Calculated properties

Q: What does HSE06 give for a 2D sheet of SnTi3S8?
A: The electron affinity (EA) is 6.08 eV.